crystal & case & theory & remark & result \\
\hline
Cl-for-Al substitution at the Σ5 (310)[001] symmetric tilt grain boundary in RuAl of CsCl type & one Al atom replaced by solute per 0.84 nm² of GB, 2.0 Å from the boundary plane & r²SCAN & not checked against measurements & segregation energy from a substitutional site in bulk RuAl (negative if bound) -1.12 eV \\
bare TiSi$_2$(001) in the C54 phase & reaction HfCp2Cl2 → Hf(C5H5)Cl2* + C5H5* (with further changes of bonds; HfCp2Cl2 = dichlorobis(cyclopentadienyl)hafnium), surface cell area 1.57 nm² & r²SCAN+rVV10 & this method missed its lab check on barriers; a higher saddle may lie on the way; other bonds change too; the saddle may be that of another motion; the slab has a lower form & transition-state energy (relative to the separated reactants) -2.39 eV; largest barrier from a minimum on the path itself 0.02 eV \\